First-principles data

rVV10 predicts that hexagonal SnPtMo2S8 (P-6m2) (remark: without LO-TO splitting) has a highest zone-center phonon frequency of 409 cm⁻¹.
r2SCAN meta-GGA gives orthorhombic InGa3AlAs5 (Imm2) a mean electron effective mass of 0.06 electron masses.
GFN1-xTB (tight binding) gives rhombohedral B4PAs2Sb (R3m) a lowest optical phonon at the zone centre (negative if imaginary) of 77.89 cm⁻¹.
DFT-LDA predicts that cubic ScPtAs (F-43m) has a shear modulus (Hill average) of 50.87 GPa, a Young's modulus (Hill average) of 136.0 GPa, an elastic constant C11 of 186.3 GPa, an elastic constant C12 of 115.3 GPa, an elastic constant C44 of 64.77 GPa and a Poisson's ratio (Hill average) of 0.337.
r2SCAN meta-GGA gives rhombohedral In2Ga3NAs4 (R3m) (under biaxial strain of +3% in the (0001) plane) a lowest optical phonon at the zone centre (negative if imaginary) of 37.46 cm⁻¹.
PET-OMat-S (machine-learned potential) gives tetragonal Ti4CuGa (I422) (remark: without LO-TO splitting) a highest zone-center phonon frequency of 330 cm⁻¹.
HSE06 hybrid DFT predicts that orthorhombic ordered Sn0.25Si0.25Ge0.5 (Pmm2) (at 3 GPa) has a theoretical band gap of 0.3 eV.
HSE06 hybrid DFT gives cubic ZrCu2Ga (Fm-3m) (under uniaxial strain of -2.25% in the [111] direction, other dimensions fixed) a theoretical band gap of 0.0 eV.
rVV10 predicts that TlSnBr3 (R-3) has a lowest optical phonon at the zone centre (negative if imaginary) of 22.69 cm⁻¹.
r2SCAN meta-GGA gives orthorhombic MoMnIrGe (Imm2) (remark: doubtful) a volume of 14 Å³ per atom.
HLE16 predicts that rhombohedral CdSiF6 (R-3) (remark: doubtful) has a hole mass (harmonic mean over directions) of 4.729 m_e.
r2SCAN meta-GGA predicts that cubic Rb2AuBr (Fm-3m) has a formation energy of -1.2 eV per atom.
DFT (PBEsol) gives Sr2MgB2O6 (C2/m) (remark: without LO-TO splitting) a highest zone-center phonon frequency of 1261 cm⁻¹.
MS-PBEl gives cubic Si4C3Ge (P-43m) (under biaxial strain of +1.5% in the (001) plane) an energy relative to the unstrained cell of 5.112 meV/atom and a mean in-plane stress, positive in tension of 4.381 GPa.
HSE06 hybrid DFT gives CoPtNi2 (P4/mmm) (remark: doubtful: it relaxed to a cell whose proportions differ from the given one's by over 8%) a bulk modulus of 165 GPa.
HSE06 hybrid DFT predicts that Cd2HfO4 (C2/m) (+1.5% biaxial strain in the (001) plane) has a volume of 15 Å³ per atom.
r2SCAN meta-GGA predicts that monoclinic Pd2PtSn4 (C2/m) has a formation energy of -0.5 eV per atom.
HSE06 hybrid DFT gives CSi3 (R-3m) a volume of 15 Å³ per atom.
HISS gives NiAs-type NbS ((10-10) biaxial strain, ε∥ = +3%, ε⊥ = 0) (remark: without LO-TO splitting) a highest zone-center phonon frequency of 349 cm⁻¹.
SevenNet-l3i5 (machine-learned potential) predicts that Sn4GeSe5 (I4) has a volume of 27 Å³ per atom.
r2SCAN meta-GGA predicts that Ba2Cu3P (Pmm2) (on the lattice of Ba2Pd3P) has a resistivity at 300 K of 45 μΩ cm.
SevenNet-0 (machine-learned potential) gives trigonal Mg2HgSSe2 (P3m1) a formation energy of -0.9 eV per atom.
WC gives tetragonal AgScSnO4 (I-4) (remark: doubtful) a hole mass (harmonic mean over directions) of 4.164 m_e.
r2SCAN meta-GGA gives tetragonal BaZnSi3 (I4mm) a resistivity from phonons at 300 K (in the basal plane) of 14.67 μΩ cm, a resistivity from phonons at 300 K (along c) of 129.0 μΩ cm, an electron-phonon coupling constant λ of 0.622 and an electrons' mean free path at 300 K of 7.078 nm.